First-principles data

When YRhSn in Pnma is calculated with r²SCAN, the electrons per atom (filled shells, Sn 5p) is 2.9 and the band centre from the Fermi level (filled shells, Sn 5p) is -2.93 eV.
When the titanium indium boride Ti$_2$InB$_2$ in Cmmm is calculated with r²SCAN, the electrons per atom (filled shells, B 2p) is 2.6 and the band centre from the Fermi level (filled shells, B 2p) is -4.59 eV.
When ZnMnP$_2$O$_7$ in P2$_1$/c is calculated with r2SCAN+U, the electrons per atom (filled shells, O 2p) is 5.1 and the band centre from the valence band top (filled shells, O 2p) is -4.29 eV.
When intermetallic SrAl$_2$Sn$_2$ in I4/mmm is calculated with r²SCAN, the electrons per atom (filled shells, Al 3p) is 2.0, the band centre from the Fermi level (filled shells, Al 3p) is -4.49 eV, the electrons per atom (filled shells, Sn 5s) is 1.5, the band centre from the Fermi level (filled shells, Sn 5s) is -7.30 eV, the electrons per atom (filled shells, Sn 5p) is 3.2 and the band centre from the Fermi level (filled shells, Sn 5p) is -2.90 eV.
We ran r²SCAN on intermetallic Y$_2$PtCu in Pmc2$_1$ and found that its electrons per atom (filled shells, Y 4d) is 2.1, its band centre from the Fermi level (filled shells, Y 4d) is -2.30 eV, its electrons per atom (filled shells, Pt 5d) is 9.0, its band centre from the Fermi level (filled shells, Pt 5d) is -3.64 eV, its electrons per atom (filled shells, Cu 3d) is 9.7 and its band centre from the Fermi level (filled shells, Cu 3d) is -3.24 eV.
When intermetallic YRh$_4$ZnGa$_2$ in P4/mmm is calculated with r²SCAN, the electrons per atom (filled shells, Y 4d) is 2.2, the band centre from the Fermi level (filled shells, Y 4d) is -3.20 eV, the electrons per atom (filled shells, Rh 4d) is 8.5, the band centre from the Fermi level (filled shells, Rh 4d) is -2.46 eV, the electrons per atom (filled shells, Zn 3d) is 10 and the band centre from the Fermi level (filled shells, Zn 3d) is -7.12 eV.
We ran r2SCAN+rVV10 on the cesium yttrium iodide Cs$_3$Y$_2$I$_9$ in P6$_3$/mmc and found that its electrons per atom (filled shells, Cs 5p) is 6.0, its band centre from the valence band top (filled shells, Cs 5p) is -7.58 eV, its electrons per atom (filled shells, Y 4d) is 1.9, its electrons per atom (filled shells, I 5p) is 5.4 and its band centre from the valence band top (filled shells, I 5p) is -1.36 eV.
We ran r²SCAN on intermetallic MgZrPd$_2$Ga$_2$ in P$\bar{3}$m1 and found that its electrons per atom (filled shells, Zr 4d) is 3.1, its band centre from the Fermi level (filled shells, Zr 4d) is -2.26 eV, its electrons per atom (filled shells, Pd 4d) is 9.3, its band centre from the Fermi level (filled shells, Pd 4d) is -3.54 eV, its electrons per atom (filled shells, Ga 4s) is 1.3 and its band centre from the Fermi level (filled shells, Ga 4s) is -6.74 eV.
When Ni3FeSn2(PO4)6 in R3 is calculated with r2SCAN+U, the electrons per atom (filled shells, Sn 5p) is 0.9, the band centre from the Fermi level (filled shells, Sn 5p) is -6.23 eV, the electrons per atom (filled shells, P 3p) is 1.0, the band centre from the Fermi level (filled shells, P 3p) is -5.44 eV, the electrons per atom (filled shells, O 2p) is 5.1 and the band centre from the Fermi level (filled shells, O 2p) is -3.34 eV.
We ran r²SCAN on intermetallic SmCuSn in P6$_3$/mmc and found that its electrons per atom (filled shells, Sm 5d) is 2.2, its band centre from the Fermi level (filled shells, Sm 5d) is -2.33 eV, its electrons per atom (filled shells, Cu 3d) is 9.7, its band centre from the Fermi level (filled shells, Cu 3d) is -3.15 eV, its electrons per atom (filled shells, Sn 5s) is 1.4 and its band centre from the Fermi level (filled shells, Sn 5s) is -7.83 eV.
When intermetallic La$_3$Rh$_2$Ir$_7$ in R$\bar{3}$m is calculated with r²SCAN, the electrons per atom (filled shells, La 5d) is 2.2, the band centre from the Fermi level (filled shells, La 5d) is -2.95 eV, the electrons per atom (filled shells, La 4f) is 0.2, the band centre from the Fermi level (filled shells, La 4f) is -1.90 eV, the electrons per atom (filled shells, Rh 4d) is 8.2 and the band centre from the Fermi level (filled shells, Rh 4d) is -2.62 eV.
When intermetallic LaRh$_2$In$_4$ in Pnma is calculated with r²SCAN, the electrons per atom (filled shells, La 5d) is 2.3, the band centre from the Fermi level (filled shells, La 5d) is -2.30 eV, the electrons per atom (filled shells, La 4f) is 0.2, the band centre from the Fermi level (filled shells, La 4f) is -1.44 eV, the electrons per atom (filled shells, Rh 4d) is 8.5 and the band centre from the Fermi level (filled shells, Rh 4d) is -1.99 eV.
We ran r²SCAN on NdBiO4 in P2/c and found that its electrons per atom (filled shells, O 2p) is 4.9 and its band centre from the valence band top (filled shells, O 2p) is -1.73 eV.
We ran r2SCAN+rVV10 on C7H7MnN7O in Cc and found that its electrons per atom (filled shells, N 2p) is 3.3, its band centre from the valence band top (filled shells, N 2p) is -5.46 eV, its electrons per atom (filled shells, H 1s) is 0.6 and its band centre from the valence band top (filled shells, H 1s) is -6.57 eV.
When intermetallic Ba$_2$Au$_5$Ga$_5$ in Amm2 is calculated with r²SCAN, the electrons per atom (filled shells, Ba 5p) is 6.0, the band centre from the Fermi level (filled shells, Ba 5p) is -13.98 eV, the electrons per atom (filled shells, Au 5d) is 9.6, the band centre from the Fermi level (filled shells, Au 5d) is -5.01 eV, the electrons per atom (filled shells, Ga 4s) is 1.2 and the band centre from the Fermi level (filled shells, Ga 4s) is -6.78 eV.
We ran r²SCAN on IrPSe in Pca2$_1$ and found that its electrons per atom (filled shells, Ir 5d) is 7.9, its band centre from the valence band top (filled shells, Ir 5d) is -2.69 eV, its electrons per atom (filled shells, P 3p) is 3.3, its band centre from the valence band top (filled shells, P 3p) is -3.92 eV, its electrons per atom (filled shells, Se 4p) is 4.3 and its band centre from the valence band top (filled shells, Se 4p) is -3.92 eV.
We ran r2SCAN+U on LaMn$_2$CmO$_6$ in Pmc2$_1$ and found that its electrons per atom (filled shells, Cm 6d) is 1.2, its band centre from the valence band top (filled shells, Cm 6d) is -4.27 eV, its electrons per atom (filled shells, Cm 5f) is 7.1, its band centre from the valence band top (filled shells, Cm 5f) is -1.88 eV, its electrons per atom (filled shells, O 2p) is 4.9 and its band centre from the valence band top (filled shells, O 2p) is -3.73 eV.
We ran r²SCAN on intermetallic CaAg$_4$In$_6$ in I$\bar{4}$2m and found that its electrons per atom (filled shells, Ag 4d) is 9.7, its band centre from the Fermi level (filled shells, Ag 4d) is -5.75 eV, its electrons per atom (filled shells, In 5s) is 1.4, its band centre from the Fermi level (filled shells, In 5s) is -5.51 eV, its electrons per atom (filled shells, In 5p) is 2.2 and its band centre from the Fermi level (filled shells, In 5p) is -2.94 eV.
We ran r²SCAN on YNi3ZnAl in P2/m and found that its electrons per atom (filled shells, Al 3p) is 2.7 and its band centre from the Fermi level (filled shells, Al 3p) is -3.55 eV.
We ran r²SCAN on intermetallic La$_5$Ir$_6$In$_{11}$ in Cmmm and found that its electrons per atom (filled shells, La 5d) is 2.1, its band centre from the Fermi level (filled shells, La 5d) is -2.55 eV, its electrons per atom (filled shells, La 4f) is 0.2, its band centre from the Fermi level (filled shells, La 4f) is -1.63 eV, its electrons per atom (filled shells, Ir 5d) is 8.1 and its band centre from the Fermi level (filled shells, Ir 5d) is -2.46 eV.
When Cd$_2$Sb$_3$I in C2/c is calculated with r2SCAN+rVV10, the electrons per atom (filled shells, I 5p) is 5.6 and the band centre from the valence band top (filled shells, I 5p) is -2.33 eV.
When RbKS2 in P-62m is calculated with r2SCAN+rVV10, the electrons per atom (filled shells, Rb 4p) is 6.0, the band centre from the valence band top (filled shells, Rb 4p) is -10.76 eV, the electrons per atom (filled shells, K 3p) is 6.0, the band centre from the valence band top (filled shells, K 3p) is -13.47 eV, the electrons per atom (filled shells, S 3p) is 4.8 and the band centre from the valence band top (filled shells, S 3p) is -2.03 eV.
When Mn3Sn in Pm-3n is calculated with r²SCAN, the electrons per atom (filled shells, Mn 3d) is 5.7, the band centre from the Fermi level (filled shells, Mn 3d) is -2.95 eV, the electrons per atom (filled shells, Sn 5s) is 1.5, the band centre from the Fermi level (filled shells, Sn 5s) is -8.44 eV, the electrons per atom (filled shells, Sn 5p) is 3.6 and the band centre from the Fermi level (filled shells, Sn 5p) is -3.55 eV.
When the cesium indium plutonium chloride CsInPu$_2$Cl$_8$ in P2/m is calculated with r2SCAN+U, the electrons per atom (filled shells, Pu 5f) is 5.2, the band centre from the valence band top (filled shells, Pu 5f) is -0.49 eV, the electrons per atom (filled shells, Cl 3p) is 5.4 and the band centre from the valence band top (filled shells, Cl 3p) is -2.53 eV.
When Mo2Co3Rh3 in Amm2 is calculated with r²SCAN, the electrons per atom (filled shells, Mo 4d) is 5.2, the band centre from the Fermi level (filled shells, Mo 4d) is -3.24 eV, the electrons per atom (filled shells, Co 3d) is 7.7, the band centre from the Fermi level (filled shells, Co 3d) is -2.41 eV, the electrons per atom (filled shells, Rh 4d) is 8.2 and the band centre from the Fermi level (filled shells, Rh 4d) is -3.52 eV.
When the potassium yttrium plutonium selenide K$_4$Y$_3$PuSe$_8$ in R$\bar{3}$m is calculated with r2SCAN+rVV10, the electrons per atom (filled shells, Se 4p) is 4.9 and the band centre from the valence band top (filled shells, Se 4p) is -2.39 eV.
When intermetallic Sc$_3$Rh$_2$Al in P4/mmm is calculated with r²SCAN, the electrons per atom (filled shells, Sc 3d) is 1.8, the band centre from the Fermi level (filled shells, Sc 3d) is -2.42 eV, the electrons per atom (filled shells, Rh 4d) is 8.4, the band centre from the Fermi level (filled shells, Rh 4d) is -2.94 eV, the electrons per atom (filled shells, Al 3p) is 2.5 and the band centre from the Fermi level (filled shells, Al 3p) is -2.55 eV.
When ordered TiFeIrGa$_{0.5}$Al$_{0.5}$ in P$\bar{4}$m2 is calculated with r²SCAN, the electrons per atom (filled shells, Ga 4s) is 1.2, the band centre from the valence band top (filled shells, Ga 4s) is -8.03 eV, the electrons per atom (filled shells, Ga 4p) is 2.6, the band centre from the valence band top (filled shells, Ga 4p) is -4.16 eV, the electrons per atom (filled shells, Al 3p) is 2.5 and the band centre from the valence band top (filled shells, Al 3p) is -4.04 eV.
We ran r²SCAN on the calcium palladium fluoride CaPdF$_4$ in I$\bar{4}$m2 and found that its electrons per atom (filled shells, Pd 4d) is 8.4, its band centre from the valence band top (filled shells, Pd 4d) is -1.37 eV, its electrons per atom (filled shells, F 2p) is 5.7 and its band centre from the valence band top (filled shells, F 2p) is -3.97 eV.
We ran r²SCAN on intermetallic TaNb$_{14}$Al in P4/mmm and found that its electrons per atom (filled shells, Ta 5d) is 3.9, its band centre from the Fermi level (filled shells, Ta 5d) is -1.75 eV, its electrons per atom (filled shells, Nb 4d) is 4.2, its band centre from the Fermi level (filled shells, Nb 4d) is -1.73 eV, its electrons per atom (filled shells, Al 3p) is 2.3 and its band centre from the Fermi level (filled shells, Al 3p) is -2.55 eV.
When TlAsBr$_4$ in C2/c is calculated with r2SCAN+rVV10, the electrons per atom (filled shells, Br 4p) is 5.3 and the band centre from the valence band top (filled shells, Br 4p) is -2.02 eV.
We ran r2SCAN+rVV10 on Ba$_6$Pt$_2$AsI$_3$ in C2/m and found that its electrons per atom (filled shells, Ba 5p) is 6.0, its band centre from the Fermi level (filled shells, Ba 5p) is -14.44 eV, its electrons per atom (filled shells, Pt 5d) is 9.5, its band centre from the Fermi level (filled shells, Pt 5d) is -3.17 eV, its electrons per atom (filled shells, As 4s) is 1.8 and its band centre from the Fermi level (filled shells, As 4s) is -9.93 eV.